Calculated properties

Calculations on La_Hf–W_Hf in baddeleyite-type HfO2 (charge -2, spin 3/2, about C1 symmetry, nucleus: O with 3 Hf at 2.03 to 2.13 Å, 2.86 Å from the atom with the most spin) with r²SCAN on HSE06 geometries (remark: in a test radical the isotropic part was over 25% off the all-electron value) yield an isotropic part of the ¹⁷O hyperfine tensor of -8.10 MHz and an anisotropic ¹⁷O hyperfine coupling constant b (A∥ = a + 2b) of -1.40 MHz. With DD-PBE0 on HSE06 geometries, we obtain for Ge_Al–N_O in alpha-Al2O3 (#167) (charge +1, spin 1/2, about C1 symmetry, nucleus: O with 4 Al at 1.86 to 2.05 Å, 2.7 Å from the atom with the most spin, mean of 2 alike) an isotropic part of the ¹⁷O hyperfine tensor of -13.8 MHz, an anisotropic ¹⁷O hyperfine coupling constant b (A∥ = a + 2b) of -7.06 MHz, a nuclear quadrupole coupling constant of ¹⁷O of 2.39 MHz and an integrated spin magnetization in the atom's Voronoi volume of 0.039 electrons.